DFT results

cobalt difluoride (CoF2) (P42/mnm), under biaxial strain of +0.8% in the (001) plane / SevenNet-l3i5 (machine-learned potential) / strain energy per atom: 0.570 meV/atom / mean in-plane stress (negative in compression): 0.928 GPa
Sn3S4Se2 (Cm), -2.25% biaxial strain in the (001) plane, other dimensions held / PET-OMAD-S+D3(BJ) (machine-learned potential) / strain energy per atom: 11.95 meV/atom / mean in-plane stress (negative in compression): -4.078 GPa
zirconium oxide sulfide (ZrOS) (P213), (001) plane strained biaxially by +2.25%, remaining dimensions unchanged / GGA-PBEsol (remark: doubtful) / strain energy per atom: 14.08 meV/atom
moganite (silicon(IV) oxide), +2% strain along [001], no Poisson relaxation / non-SCC DFTB (tight binding) / strain energy per atom: 0.854 meV/atom / applied uniaxial stress (σ > 0 for tension): 1.063 GPa
HfSSe (P3m1), uniaxial [11-20] strain of +2% / PBE+D3(BJ) / strain energy per atom: 3.063 meV/atom / applied uniaxial stress (σ > 0 for tension): 2.356 GPa
KCuVN2 (P-4m2), under biaxial strain of -1.5% in the (001) plane / SevenNet-0 (machine-learned potential) / strain energy per atom: 3.175 meV/atom / mean in-plane stress (negative in compression): -2.335 GPa
In2GaSe2S, atomically thin sheet, uniaxially strained by -1.5% along a shortest lattice vector / CHGNet 0.3.0 (machine-learned potential) / strain energy per atom: 0.395 meV/atom / 2D uniaxial stress σ (positive in tension): -0.259 N/m
ordered CdSe0.25Te0.75 (R3m), under biaxial strain of +2% in the (10-10) plane / GGA-PBEsol / strain energy per atom: 4.715 meV/atom / mean in-plane stress (negative in compression): 1.237 GPa
ZnHgSeTe (R3m), under biaxial strain of -4.5% in the (10-10) plane / PET-MAD-S 1.6 (machine-learned potential) / strain energy per atom: 28.14 meV/atom / mean in-plane stress (negative in compression): -3.431 GPa
wurtzite indium monophosphide (P63mc), uniaxial [0001] strain of -1% / r²SCAN / strain energy per atom: 0.968 meV/atom / applied uniaxial stress (σ > 0 for tension): -1.204 GPa
ordered MoSe1.5Te0.5 (P3m1), uniaxial [11-20] strain of -0.5% / SevenNet-0+D3(BJ) (machine-learned potential) / strain energy per atom: 0.144 meV/atom / applied uniaxial stress (σ > 0 for tension): -0.437 GPa
gamma-calcium orthosilicate, under biaxial strain of -4.5% in the (001) plane / CHGNet 0.3.0 (machine-learned potential) / strain energy per atom: 23.83 meV/atom / mean in-plane stress (negative in compression): -6.302 GPa
4H-carborundum, under biaxial strain of +1.5% in the (0001) plane / PET-OMat-S (machine-learned potential) / strain energy per atom: 8.218 meV/atom / mean in-plane stress (negative in compression): 8.097 GPa
Sc2VN3 (P-3m1), uniaxial [11-20] strain of +1.2% / PET-OMAD-S (machine-learned potential) / strain energy per atom: 1.753 meV/atom / applied uniaxial stress (σ > 0 for tension): 4.623 GPa
ReMoO6 (P21/m), +6.75% shear, axes [001] and [010] / PET-OMAD-S (machine-learned potential) (remark: doubtful) / strain energy per atom: 38.46 meV/atom / τ_shear: 13.58 GPa
FeTi2S4 (C2/m), under biaxial strain of +1% in the (001) plane / GGA-PBEsol / strain energy per atom: 2.091 meV/atom / mean in-plane stress (negative in compression): 2.505 GPa
Sc2InGaO6 (Cm), +1.2% biaxial strain in the (001) plane / SevenNet-0+D3(BJ) (machine-learned potential) / strain energy per atom: 2.020 meV/atom / mean in-plane stress (negative in compression): 2.231 GPa
HfZrNb2O8 (Amm2), under biaxial strain of +2% in the (001) plane / GGA-PBEsol / strain energy per atom: 15.15 meV/atom / mean in-plane stress (negative in compression): 11.44 GPa
TlAg3Se2 (C2/m), (001) plane strained biaxially by -2.4%, remaining dimensions unchanged / GGA-PBE / strain energy per atom: 7.797 meV/atom / mean in-plane stress (negative in compression): -2.209 GPa
Sr6Ru2ZnO12 (C2/m), under biaxial strain of +2.25% in the (001) plane / GGA-PBE / strain energy per atom: 7.346 meV/atom / mean in-plane stress (negative in compression): 3.695 GPa
ordered Ge0.5Si0.5O2 (P-421m), +1.5% strain along [001], no Poisson relaxation / rigid-ion Morse (force field) / strain energy per atom: 3.531 meV/atom / applied uniaxial stress (σ > 0 for tension): 8.336 GPa
ordered Ge0.25Si0.75O2 (Immm), under biaxial strain of +2.25% in the (001) plane / rigid-ion Morse (force field) / strain energy per atom: 17.13 meV/atom / mean in-plane stress (negative in compression): 13.63 GPa
MoSSe, atomically thin sheet, uniaxially strained by +1.2% along a shortest lattice vector / Stillinger-Weber (force field) / strain energy per atom: 1.274 meV/atom / 2D uniaxial stress σ (positive in tension): 1.131 N/m
open-framework Si (Si24) (Cmcm), +3% biaxial strain in the (100) plane / SevenNet-0 (machine-learned potential) / strain energy per atom: 14.97 meV/atom / mean in-plane stress (negative in compression): 3.517 GPa
HgZn3Se2Te2 (P3m1), under biaxial strain of -3% in the (0001) plane / Stillinger-Weber (force field) / strain energy per atom: 19.52 meV/atom / mean in-plane stress (negative in compression): -4.212 GPa
Ga4NPAs2 (I-4), under biaxial strain of +2% in the (001) plane / GGA-PBEsol / strain energy per atom: 6.177 meV/atom / mean in-plane stress (negative in compression): 2.605 GPa
CoAl5 (P2/m), +2% biaxial strain in the (001) plane / PET-OMat-S (machine-learned potential) / strain energy per atom: 4.215 meV/atom / mean in-plane stress (negative in compression): 2.171 GPa
Ti3MoAl8 (Imm2), -2% uniaxial strain along [100] / PET-OMat-S (machine-learned potential) / strain energy per atom: 1.698 meV/atom / applied uniaxial stress (σ > 0 for tension): -1.788 GPa
CuZr (Pm-3m), -1% uniaxial strain along [110] / SevenNet-0 (machine-learned potential) / strain energy per atom: 0.205 meV/atom / applied uniaxial stress (σ > 0 for tension): -0.374 GPa
CoNi3Al4 (R-3m), (0001) plane strained biaxially by +3%, remaining dimensions unchanged / EAM (force field) / strain energy per atom: 24.17 meV/atom / mean in-plane stress (negative in compression): 10.61 GPa
Ba2HfS4 (I4/mmm), under biaxial strain of +0.75% in the (100) plane / PET-MAD-S 1.6 (machine-learned potential) / strain energy per atom: 1.260 meV/atom / mean in-plane stress (negative in compression): 0.973 GPa
KNbO3 (P4mm), +0.8% uniaxial strain along [100] / r2SCAN+D3(BJ) / strain energy per atom: 0.869 meV/atom / applied uniaxial stress (σ > 0 for tension): 2.708 GPa